Computed values

PtIrMoW in Pmm2 (uniaxial strain ∥ [001]: +1%) was studied in PBE, where its average DOS within approximately ±0.2 eV of the Fermi level equals 0.522 states/eV per atom, its mean magnitude of the group velocity on the Fermi surface equals 5.221 10⁵ m/s, its E_strain equals 2.226 meV per atom and its axial stress under uniaxial loading (tensile positive) equals 4.435 GPa.
Within HSEsol, ordered SrZr0.5Ti0.5O3 in P4mm is found to have a theoretical minimum direct band gap of 3.829 eV.
Within LDA, MoVN2 in R-3m is found to have an average DOS within approximately ±0.2 eV of the Fermi level of 0.798 states/eV per atom and a mean magnitude of the group velocity on the Fermi surface of 4.163 10⁵ m/s.
Within LDA, HfCrCSi in R3m is found to have an average DOS within approximately ±0.2 eV of the Fermi level of 0.600 states/eV per atom and a mean magnitude of the group velocity on the Fermi surface of 2.334 10⁵ m/s.
rubidium hexaiodotellurate in Fm-3m was studied in PBEsol, where its V/N equals 42.3 Å^3/atom.
SnGeO4 in Pmn21 (-1% biaxial strain in the (010) plane) was studied in rigid-ion Morse (force field), where its V/N equals 10.5 Å^3/atom.
Within SevenNet-0 (machine-learned potential), ordered IrGe0.25Si0.75 in R3 is found to have a Voigt–Reuss–Hill shear modulus of 20.05 GPa, a VRH-averaged elastic modulus E of 58.41 GPa, a C11 of 281.3 GPa, a C12 of 205.6 GPa, a C13 of 190.6 GPa and a C33 of 278.9 GPa.
Within PBE+rVV10L, a freestanding sheet of ordered TiSe1.5S0.5 (biaxially strained in plane by +1.5%) is found to have an electron affinity of 5.71 eV.